DFT results

1. TiCrN (space group P4/nmm, #129), (100) surface, 7.3 Å thin film: MS1 (remark: doubtful: it includes the strain energy of another functional's geometry) γ_surf 2.8 J/m²
2. Sn4GeSe10 (space group C2/m, #12), two-dimensional (2D) nanosheet, 1-layer slab: HSE03 computed direct band gap 1.034 eV
3. Co2ZnSi (space group P4/mmm, #123), (110) surface, 7.6 Å thin film: GGA-PBEsol density of states within about 0.2 eV of the Fermi energy 0.857 states/eV per atom
4. Hf5Zn3 (space group P4/mmm, #123), V_{Hf}^{×} defect (14-fold site), cell size N_atoms = 32: r²SCAN largest displacement of a host atom 0.284 angstrom
5. Pd4AuSn (space group C2/m, #12), (100) surface, 12.5 Å thin film: r²SCAN γ_surf 1.5 J/m²
6. Zn2SiO4-II, Re_{Si} defect, 1/4 substitution: HSE computed largest energy gap near the Fermi level 3.142 eV, computed energy separation between the highest filled and lowest empty states 0.674 eV, M_tot per cell 1 μB, max. atomic spin moment m_s 0.513 μB [measured: undoped Zn2SiO4 (willemite, R-3): band gap 5.4 eV]
7. hexagonal VSi2, (11-20) surface, 5.3 Å thin film: GGA-PBEsol density of states within about 0.2 eV of the Fermi energy 0.821 states/eV per atom
8. AuBiO2 (space group P2_1/m, #11), (110) surface, 9.2 Å thin film: HISS computed direct band gap 2.789 eV
9. CrPd3Cu3 (space group P63/m), (0001) surface, 11.0 Å film: HSE (remark: not the ground state; doubtful: the cells may be in different spin or electronic states, so their differences needn't come from the stated change) density of states within about 0.2 eV of the Fermi energy 0.255 states/eV per atom, spin polarization P close to the Fermi level 34.53 %, max. atomic spin moment m_s 3.741 μB
10. TaWCr2 (space group P4/mmm, #123): PBEsol+DMFT maximum long-time d-shell magnetic moment in the paramagnetic phase 0.102 μB, maximum equal-time d-shell moment 1.851 μB
11. Ag5In3 (space group Cmmm, #65), Ge_{In} defect (next to 8 Ag and 4 In), 1/12 substitution: r²SCAN+SOC density of states within about 0.4 eV of the Fermi energy 0.295 states/eV per atom
12. Au5Ag4Ge (space group P4/mmm, #123), (101) surface, 5.7 Å thin film: r²SCAN+SOC computed band gap 0.0 eV